With HSE, we obtain for a substitutional Cl impurity at the O site in zircon-type HfSiO4 (Δμ_i = 0 for all elements, relative to the elemental phases) (remark: not checked against measurements) a defect formation energy with E_F halfway between the VBM and CBM of 5.06 eV, a defect charge state q (E_F at midgap) of 1 e, an energy of formation for net charge +1 with the electron chemical potential at the VBM of 1.45 eV and an energy of formation for net charge -1 with the electron chemical potential at the VBM of 11.66 eV.
Calculations on a substitutional As impurity at the Te site in alpha-TeO2 (Δμ_i = 0 for all elements, relative to the elemental phases) with r²SCAN with HSE06 band edges (remark: not checked against measurements) yield a defect formation energy with E_F halfway between the VBM and CBM of -0.06 eV and a defect charge state q (E_F at midgap) of -1 e.
Calculations on Si on Se's site in wurtzite CdSe [P63mc] (with the pure elements as reservoirs) with HSE (remark: not checked against measurements) yield a defect formation energy with E_F halfway between the VBM and CBM of 4.33 eV, a defect charge state q (E_F at midgap) of 2 e, an energy of formation for net charge +4 with the electron chemical potential at the VBM of 2.03 eV, an energy of formation for net charge +3 with the electron chemical potential at the VBM of 2.38 eV, an energy of formation for net charge +2 with the electron chemical potential at the VBM of 2.75 eV and an energy of formation for net charge 0 with the electron chemical potential at the VBM of 4.39 eV.
Calculations on interstitial Ni in FeSi-type RuSi [P213] (with the pure elements as reservoirs) with HSE (remark: an unsure finite-size correction; a lower state may be missing; a hybrid suits this metal reservoir poorly; not checked against measurements) yield a defect formation energy with E_F halfway between the VBM and CBM of 2.88 eV, a defect charge state q (E_F at midgap) of 0.00 e, an energy of formation for net charge 0 with the electron chemical potential at the VBM of 2.88 eV, an energy of formation for net charge -1 with the electron chemical potential at the VBM of 3.34 eV and an energy of formation for net charge -2 with the electron chemical potential at the VBM of 3.90 eV.
With rev-vdW-DF2 with HSE06 band edges, we obtain for a substitutional Ga impurity at the As site in As2Se3 [C2/m, no. 12] (4i Wyckoff site, 6 Se neighbours, mean distance 2.68 Å, chemical potentials set to the elemental phases) (remark: not checked against measurements) a defect formation energy with E_F halfway between the VBM and CBM of -0.73 eV and a defect charge state q (E_F at midgap) of 0.00 e.
Calculations on Cu at an interstitial site in HfZrO4 [P21, no. 4] (atomically ordered alloy, each species in equilibrium with its pure elemental phase) with HSE (remark: a lower state may be missing; not checked against measurements) yield a defect formation energy with E_F halfway between the VBM and CBM of 3.20 eV, a defect charge state q (E_F at midgap) of 1 e, an energy of formation for net charge +3 with the electron chemical potential at the VBM of -2.21 eV, an energy of formation for net charge +2 with the electron chemical potential at the VBM of -1.82 eV, an energy of formation for net charge +1 with the electron chemical potential at the VBM of 0.33 eV and an energy of formation for net charge -1 with the electron chemical potential at the VBM of 9.58 eV.
With rev-vdW-DF2 with HSE06 band edges, we obtain for a substitutional H impurity at the N site in alpha-Si3N4 [P31c, no. 159] (at the 2a Wyckoff position, CN = 3 (Si), d_avg = 1.73 Å, Δμ_i = 0 for all exchanged species, referenced to the pure elements) (remark: not checked against measurements) a defect formation energy with E_F halfway between the VBM and CBM of 4.93 eV and a defect charge state q (E_F at midgap) of 0.00 e.
Calculations on Na at an interstitial site in anosovite-type Ta3N5 (Δμ_i = 0 for all elements, relative to the elemental phases) with rev-vdW-DF2 with HSE06 band edges (remark: a lower state may be missing; not checked against measurements) yield a defect formation energy with E_F halfway between the VBM and CBM of -1.33 eV and a defect charge state q (E_F at midgap) of 1 e.